[rev-vdW-DF2] SiH4* → SiH3* + H* on Mo(321) precovered with 7.2 Cl/nm², cell cross-section 1.11 nm^2 (remark: not checked against measurements; an adsorbed state may be short-lived; it may split as it lands): reaction energy (each species adsorbed separately) = -1.51 eV
[r2SCAN+rVV10//rev-vdW-DF2] the reaction Al(CH3)I2* → Al(CH3)I* + I* on Al/Cu-terminated θ-CuAl2(101) (remark: this method puts whole depositions too far uphill): reaction energy (each species adsorbed separately) = -0.25 eV
[PBE0-D3(BJ) on r2SCAN+rVV10 geometries] SrTiO3 (amorphous), reaction Sr-O + HCl → Sr-Cl + H-O of one molecule with one Sr-O bond, at a representative 2.5 Å Sr–O bond, with the attacked Sr coordinated by 8 O, and the leaving O by 1 Ti and 3 Sr at 94°, 106° and 114° to that bond (remark: the same calculation in r2SCAN+rVV10 missed its lab check on reaction energies; a learned potential made the glass; other bonds change too; the search is unsure in glasses with a metal; the molecule falls apart with no barrier; the attacked bond doesn't fully break): reaction energy (from the free gas and the empty glass, negative if favourable) = -0.51 eV
[r2SCAN+rVV10//rev-vdW-DF2] *IrF6 → *IrF5 + *F over Ir(100) (remark: this method puts whole depositions too far uphill): reaction energy (each species adsorbed separately) = -1.65 eV
[r2SCAN+rVV10] H-terminated Si(100)-(2×1) (one H per dimer atom), etch step (*Si)2(*SiH)SiF + HF(g) → (*Si)(*SiH)SiF2 + *SiH (HF breaking the Si-Si back bond; doped with P; P in place of a subsurface Si, two bonds from the site), supercell cross-section 1.18 nm² (remark: not checked against measurements; a state is metallic, and so sensitive to the k-mesh; for very heavy doping, and the dopant's effect is uncertain by about 0.1 eV): reaction energy (from the separated reactants to the product) = -0.70 eV
[r2SCAN+rVV10] Co(0001) with a terrace F coverage of 10.7 nm⁻², etch step *CoF + *F → CoF2(g) (the Co is an adatom, and takes F from the terrace), 0.84 nm^2 surface supercell (remark: not checked against measurements; the open-shell product is less sure): reaction energy (to the separated products) = 1.80 eV, desorption energy of the gaseous product = 2.20 eV, desorption energy of the gaseous product (from its lowest adsorbed form found) = 2.31 eV
[RPBE//rev-vdW-DF2] the reaction H2* → 2 H* on Si-terminated Mo5Si3(110) (remark: not checked against measurements): reaction energy (each species adsorbed separately) = -0.86 eV
[PBE0-D3(BJ) on r2SCAN+rVV10 geometries] amorphous GeSe, reaction Ge-Ge + H2 → Ge-H + H-Ge of one molecule with one Ge-Ge bond, mean over 3 typical bonds (remark: the same calculation in r2SCAN+rVV10 missed its lab check on reaction energies; a learned potential made the glass; many such bonds gave no path; at some sites it includes a lasting rearrangement of the glass): reaction energy (from the free gas and the empty glass, negative if favourable) = 0.57 eV